First-principles data

PBEsol ΔSCF on r²SCAN+rVV10 geometries run on bare TiN (100) substrate, surface Ti atom (bonded to 5 N, and to Cl of the adsorbate; level with the adsorbate-free surface's top heavy atom; one of 3 alike) beside intact adsorbed MoOCl4, at a coverage of 0.86/nm² (remark: its lab check passed, but had no case like this; partly dissociated, with a bond stretched by over 18%; may be in another magnetic state; its calibration, in a metal, may not carry over; may include a change of magnetic state) finished: core-level Ti 2p3/2 binding energy (from the Fermi level, calibrated to one measured line) = 454.79 eV